{"formula": "rhombohedral CaWN2", "sg": "R3m", "xc": "r2SCAN", "magnetic moment [μB/atom]": 0.00}
{"formula": "orthorhombic NdCrB4", "sg": "Cmmm", "case": "temperature: 300", "xc": "HSE06", "remark": "without scattering by electrons or spins, k-mesh untested; metallic, and in good metals electrons carry most of the heat; the lattice part leaves out scattering by electrons, so may be too high", "lattice thermal conductivity in its best direction at 300 K by the Boltzmann equation in HSE06 [W/(m K)]": 48.96, "mean lattice thermal conductivity with one isotope of each element at 300 K by the Boltzmann equation in HSE06 [W/(m K)]": 44.70, "lattice thermal conductivity along a at 300 K by the Boltzmann equation in HSE06 [W/(m K)]": 33.93, "lattice thermal conductivity along b at 300 K by the Boltzmann equation in HSE06 [W/(m K)]": 35.76, "lattice thermal conductivity along c at 300 K by the Boltzmann equation in HSE06 [W/(m K)]": 48.96}
{"formula": "ScNiAs", "sg": "F-43m", "case": "temperature: 300, bands: hse06, carriers: holes, doping: 19", "xc": "AMSET without the carriers' screening of phonons (r²SCAN's bands fitted to HSE06's, with spin-orbit coupling)", "Seebeck coefficient with 10¹⁹ holes per cm³ at 300 K by AMSET [μV/K]": 240, "peak power factor with holes at 300 K by AMSET [μW/(cm K²)]": 29.4, "peak power factor with holes at 300 K by AMSET along the best axis [μW/(cm K²)]": 29.4, "ratio of the best axis's peak power factor with holes at 300 K by AMSET to the worst axis's at that doping": 1.0, "peak figure of merit with holes at 300 K for an assumed lattice": 0.55}
{"formula": "CsAgSe", "sg": "P63/mmc", "xc": "r²SCAN+rVV10", "density [g/cm³]": 5.61, "energy above competing phases [meV/atom]": -17, "cohesive energy [eV/atom]": 3.03}